Calculated properties

Calculations on Ca₃MoN₄ in No. 31 with HSE06 hybrid DFT yield a magnetic moment of 0.00 μ_B/atom.
With r2SCAN meta-GGA, we obtain for La₁₆Pd₁₅GeSb₃₂ in No. 121 a formation enthalpy of -0.96 eV per atom.
With r2SCAN meta-GGA, we obtain for Y2Co2O7 in Fd-3m a bulk modulus B of 210 GPa.
With RPBE, we obtain for CaPdSb(101) surface in No. 62 a RPBE adsorption energy of OH of -1.00 eV, a RPBE adsorption energy of OOH of 2.20 eV and a RPBE adsorption energy difference (OH minus OOH) of -3.196 eV.
Calculations on CuAu-ordered CuAlSe₂ in No. 115 with r2SCAN meta-GGA yield a formation enthalpy of -0.74 eV per atom.
With r2SCAN+rVV10, we obtain for Cu16Hg7OsSi8Te24S8 in Cm a formation enthalpy of -0.15 eV per atom.
Calculations on Co₄Si in No. 2 with r2SCAN meta-GGA yield a cell volume per atom of 10.6 Å3/atom.
Calculations on interstitial Br in AgIn3Sb2Te2 in P-4m2 with r2SCAN+rVV10, against HSE06's band edges yield a donor CTL below the CB minimum of 0.03 eV, an acceptor energy level EA measured from the top of the valence band of 0.42 eV and an ionization energy of the deepest defect level, measured from the nearer band edge of 0.03 eV.
Calculations on Lu₂Au₂Sn(201) surface in No. 127 with the study of adsorption in HSE06 (starting from r2SCAN's structures) yield a hydrogen adsorption energy calculated with the HSE06 hybrid functional of -0.47 eV, a nitrogen adsorption energy calculated with the HSE06 hybrid functional of -0.61 eV and a ΔΔE_ads(H − N) from HSE06 hybrid DFT of 0.14 eV.
Calculations on ordered Zr₀.₈Ti₀.₂N in No. 87 with r2SCAN meta-GGA yield a rigidity modulus of 157 GPa and a modulus of elasticity of 394 GPa.
With BEEF-vdW, on RPBE's structures, we obtain for LiNi₃Ga₄(0001) surface in No. 166 an E_ads(H) from BEEF-vdW of 0.15 eV, an E_ads of CO (BEEF-vdW) of -0.45 eV and a BEEF-vdW adsorption energy difference E_ads(H) − E_ads(CO) of 0.59 eV.
With r2SCAN meta-GGA, we obtain for AlB2-type TiB₂(101̄1) surface in No. 191 a H adsorption energy (r2SCAN) of -0.98 eV, a ΔE_ads(OH) at the r²SCAN level of -1.704 eV and a ΔE(H*) − ΔE(OH*) computed with r2SCAN of 0.72 eV.